Calculated properties

When a free-standing (0001) slab, 1.85 nm thick, of tungsten carbide (P-6m2) (thickness 13 atomic layers, two W-terminated surfaces, T = 300 K, I ∥ [11-20]) is calculated with DFT-r2SCAN (remark: not checked against measurements), the ballistic conductance per unit width is 7.85 G₀/nm, the ballistic Landauer conductance per cross-sectional area G/A is 0.329 ×10¹⁵ S/m², the ballistic conductance per area normalized to the bulk value is 1.25 and the conductivity ratio σ/σ_bulk assuming equal, constant relaxation times is 1.25.
We ran DFT-r2SCAN on a free-standing (100) slab, 1.72 nm thick, of tantalum arsenide (I41md) (10 atomic layers thick, [010] transport direction, T = 300 K) (remark: not checked against measurements; very sensitive to the Fermi level) and found that its ballistic conductance per unit width is 2.51 G₀/nm, its ballistic Landauer conductance per cross-sectional area G/A is 0.113 ×10¹⁵ S/m², its ballistic conductance per area normalized to the bulk value is 2.77 and its conductivity ratio σ/σ_bulk assuming equal, constant relaxation times is 1.56.
We ran DFT-r2SCAN on a free-standing (110) slab, 0.21 nm thick, of ruthenium aluminide (Pm-3m) (conduction along [001] at 300 K, thickness of 1 atomic plane) (remark: not checked against measurements; magnetic here, unlike the bulk, perhaps spuriously) and found that its ballistic-limit G/W (chemical potential shift Δμ = -0.2 eV) is 3.45 G₀/nm, its ballistic-limit G/W (chemical potential shift Δμ = -0.1 eV) is 3.39 G₀/nm, its ballistic-limit G/W (chemical potential shift Δμ = +0.1 eV) is 3.30 G₀/nm and its ballistic-limit G/W (chemical potential shift Δμ = +0.2 eV) is 3.18 G₀/nm.
We ran r2SCAN on rescaled PBEsol geometries on a free-standing (110) slab, 1.2 nm thick, of cobalt aluminide (Pm-3m) (thickness: 6 atomic layers, top-side adsorbate: ordered F at 8.9 atoms/nm², temperature: 300 K, transport direction: [001]) (remark: not checked against measurements) and found that its ballistic conductance per unit width is 8.94 G₀/nm, its ballistic Landauer conductance per cross-sectional area G/A is 0.579 ×10¹⁵ S/m², its ballistic conductance per area normalized to the bulk value is 1.39, its conductivity ratio σ/σ_bulk assuming equal, constant relaxation times is 1.01 and its ballistic conductance relative to the clean film along the same crystal direction is 0.845.
We ran DFT-r2SCAN on a free-standing (111) slab, 1.33 nm thick, of iridium (Fm-3m) (6 atomic layers thick, [1-21] transport direction, T = 300 K) (remark: not checked against measurements) and found that its ballistic-limit G/W (chemical potential shift Δμ = -0.2 eV) is 31.2 G₀/nm, its ballistic-limit G/W (chemical potential shift Δμ = -0.1 eV) is 30.7 G₀/nm, its ballistic-limit G/W (chemical potential shift Δμ = +0.1 eV) is 30.0 G₀/nm and its ballistic-limit G/W (chemical potential shift Δμ = +0.2 eV) is 28.5 G₀/nm.
We ran DFT-r2SCAN on a free-standing 0.69 nm thick (111) film of Al (Fm-3m) (3 atomic layers, with 7.3 N atoms/nm² adsorbed in an ordered layer on the top face, 300 K, current along [1-21]) (remark: not checked against measurements) and found that its ballistic conductance per unit width is 7.48 G₀/nm, its ballistic Landauer conductance per cross-sectional area G/A is 0.839 ×10¹⁵ S/m², its ballistic conductance per area normalized to the bulk value is 0.589, its conductivity ratio σ/σ_bulk assuming equal, constant relaxation times is 0.353 and its ballistic conductance relative to the clean film along the same crystal direction is 0.684.
When a free-standing (111) slab, 1.24 nm thick, of nickel disilicide (Fm-3m) (conduction along [1-21] at 300 K, slab of 12 atomic layers cleaved to leave Si 0.78 Å above the underlying Ni plane on each face, ordered array of 8 F adatoms per nm² on the upper face) is calculated with DFT-r2SCAN (remark: not checked against measurements), the ballistic-limit G/W (chemical potential shift Δμ = -0.2 eV) is 7.80 G₀/nm, the ballistic-limit G/W (chemical potential shift Δμ = -0.1 eV) is 7.56 G₀/nm, the ballistic-limit G/W (chemical potential shift Δμ = +0.1 eV) is 7.15 G₀/nm and the ballistic-limit G/W (chemical potential shift Δμ = +0.2 eV) is 8.29 G₀/nm.
When a free-standing (001) slab, 1.17 nm thick, of molybdenum disilicide (I4/mmm) (9 atomic layers thick, terminated on each side by Si 1.29 Å above the next Mo plane before relaxation, current in the [010] direction at 300 K) is calculated with PBEsol + non-self-consistent spin-orbit coupling on rescaled r2SCAN geometries (remark: not checked against measurements), the ballistic conductance per unit width is 3.70 G₀/nm, the ballistic Landauer conductance per cross-sectional area G/A is 0.245 ×10¹⁵ S/m², the ballistic conductance per area normalized to the bulk value is 2.09 and the conductivity ratio σ/σ_bulk assuming equal, constant relaxation times is 1.80.
We ran PBEsol on rescaled r2SCAN geometries on a free-standing (100) slab, 0.77 nm thick, of nickel monosilicide (Pnma) (conduction along [001] at 300 K, slab of 12 atomic layers cleaved to leave Si 0.87 Å above the underlying Ni plane on each face, ordered array of 5.4 O adatoms per nm² on the upper face) (remark: not checked against measurements) and found that its ballistic conductance per unit width is 3.40 G₀/nm, its ballistic Landauer conductance per cross-sectional area G/A is 0.344 ×10¹⁵ S/m², its ballistic conductance per area normalized to the bulk value is 0.673, its conductivity ratio σ/σ_bulk assuming equal, constant relaxation times is 0.320 and its ballistic conductance relative to the clean film along the same crystal direction is 0.822.
When a free-standing (0001) slab, 1.75 nm thick, of molybdenum phosphide (P-6m2) (11 atomic layers, Mo-terminated on both sides, ordered H adlayer of 5.5 atoms/nm² on the top surface, T = 300 K, transport along [1-100]) is calculated with RPBE on rescaled r2SCAN geometries (remark: not checked against measurements), the ballistic conductance per unit width is 13.2 G₀/nm, the ballistic Landauer conductance per cross-sectional area G/A is 0.581 ×10¹⁵ S/m², the ballistic conductance per area normalized to the bulk value is 0.973, the conductivity ratio σ/σ_bulk assuming equal, constant relaxation times is 0.599 and the ballistic conductance relative to the clean film along the same crystal direction is 0.960.
When a free-standing (110) slab, 1.17 nm thick, of gold (Fm-3m) (8 atomic layers thick, [001] transport direction, T = 300 K) is calculated with PBEsol + non-self-consistent spin-orbit coupling on rescaled r2SCAN geometries (remark: not checked against measurements), the ballistic conductance per unit width is 10.3 G₀/nm, the ballistic Landauer conductance per cross-sectional area G/A is 0.692 ×10¹⁵ S/m², the ballistic conductance per area normalized to the bulk value is 0.784 and the conductivity ratio σ/σ_bulk assuming equal, constant relaxation times is 0.620.
When a free-standing (110) slab, 0.4 nm thick, of rhodium metal (Fm-3m) (3 atomic layers thick, [1-10] transport direction, T = 300 K) is calculated with PBEsol + non-self-consistent spin-orbit coupling on rescaled r2SCAN geometries (remark: not checked against measurements; functionals differ widely on its moments; run without spin, though it may be magnetic), the ballistic conductance per unit width is 9.33 G₀/nm, the ballistic Landauer conductance per cross-sectional area G/A is 1.80 ×10¹⁵ S/m², the ballistic conductance per area normalized to the bulk value is 0.790 and the conductivity ratio σ/σ_bulk assuming equal, constant relaxation times is 0.525.